CO2/Ir(111) adsorption system | RPBE//rev-vdW-DF2 (remark: the same calculation in rev-vdW-DF2 missed its lab check) | adsorption energy (negative if bound) 0.10 eV | formation energy (against H2O(g), CH4(g) and H2(g)) 2.12 eV
Al(NMe2)3 adsorbed on bare NiAl(110), molecular adsorbate, areal density 1.08 nm⁻² | rev-vdW-DF2 (remark: the same calculation in r2SCAN+rVV10 missed its lab check; counts from the monomer, though the vapour can be largely dimers) | adsorption energy (negative if bound) -2.57 eV
CH3CH(CH3)CH3/Ru(10-15) adsorption system | r2SCAN+rVV10//rev-vdW-DF2 (remark: the same calculation in rev-vdW-DF2 missed its lab check) | adsorption energy (negative if bound) -1.00 eV | formation energy (against CH4(g) and H2(g)) 1.15 eV
Si2H6 on OH-terminated hexagonal La2O3(0001) with 10.0 OH per square nanometre, molecular adsorbate, areal density 0.83 nm⁻² | r2SCAN+rVV10 (remark: not checked against measurements; one of several forms of this termination; the surface is metastable, as it has a lower form) | adsorption energy (negative if bound) -0.55 eV
HCHO on freestanding 1L-MoS2, molecular adsorbate, areal density 0.72 nm⁻² | rev-vdW-DF2//r2SCAN+rVV10 (remark: not checked against measurements) | adsorption energy (negative if bound) -0.17 eV
SiH3 on the Si(100)-(2×1):H surface, one H on every dimer atom, molecular adsorbate, areal density 0.85 nm⁻² | HSE06-D3//r2SCAN+rVV10 (remark: not checked against measurements; a bond of the surface opens) | adsorption energy (negative if bound) -0.93 eV
SiHCl3 on β-Si3N4(0001) with surface coverages of 6.0 NH2/nm² and 6.0 NH/nm², molecular adsorbate, areal density 0.67 nm⁻² | rev-vdW-DF2//r2SCAN+rVV10 (remark: not checked against measurements) | adsorption energy (negative if bound) -0.51 eV
AlMeCl2 adsorbed on hydroxylated anatase TiO2(001), with 4.7 terminal OH per nm², molecular adsorbate, areal density 0.78 nm⁻² | r2SCAN+rVV10 (remark: not checked against measurements; the real surface's reconstruction is left out; counts from the monomer, though the vapour can be largely dimers) | adsorption energy (negative if bound) -1.91 eV
TiCl4 on freestanding 1L-WSe2, molecular adsorbate, areal density 0.66 nm⁻² | ωB97M-V//r2SCAN+rVV10 (remark: not checked against measurements) | adsorption energy (negative if bound) -0.51 eV
OH adsorbed on hydroxylated wurtzite ZnO(10-10), with 3.0 terminal OH, 3.0 bridging OH and 3.0 H2O per nm², molecular adsorbate, areal density 0.75 nm⁻² | RPBE-D3//r2SCAN+rVV10 (remark: not checked against measurements; the gap nearly closes, so it's sensitive to the cell and method; at best metastable, as a reacted form is lower in r2SCAN+rVV10) | adsorption energy (negative if bound) -0.87 eV
θ-TaN(0001) with a full layer of NH in the next N sites and adsorbed CO, molecular adsorbate, areal density 1.12 nm⁻² | rev-vdW-DF2 (remark: not checked against measurements; an idealized termination; a bond of the surface opens) | adsorption energy (negative if bound) -0.69 eV
AlCl3 on an a-InGaZnO4 surface with an OH density of 6.9 nm⁻², molecular adsorbate, areal density 0.86 nm⁻² | HSE06-D3//r2SCAN+rVV10 (remark: not checked against measurements; one small patch, and a learned potential made the glass; counts from the monomer, though the vapour can be largely dimers; the surface is metastable, as it has a lower form; a bond of the surface opens) | adsorption energy (negative if bound) -2.92 eV